We ran r2SCAN+rVV10//rev-vdW-DF2 on Al(C2H5)3 adsorbed on Al-terminated θ-CuAl2(001) precovered with 3.3 (Cp) per nm² (1.83 nm² surface supercell) (remark: a rough estimate, and no saddle; the path's top lies elsewhere) and found that its adlayer penetration energy, referenced to the gas-phase molecule is 0.72 eV.